DFT results

At the HSE06 level, intermetallic PdTl2 in No. 140 shows a density of states within about 0.4 eV of the Fermi energy of 0.339 states/eV per atom.
At the r²SCAN+SOC level, a neutral Ta vacancy in TaRu3 in C2/m (32-atom cell) shows a density of states within about 0.4 eV of the Fermi energy of 1.088 states/eV per atom.
According to r2SCAN, Cu2C3S3 in No. 2 (remark: doubtful: the average over energy may be far from the value at the Fermi level itself, and can even change the other way) has a density of states within about 0.4 eV of the Fermi energy of 0.205 states/eV per atom.
According to HSE06, Cu(Au) (site 2 of 2) in intermetallic ScRhAu2 in No. 119 (1 in 16) has a density of states within about 0.4 eV of the Fermi energy of 0.315 states/eV per atom.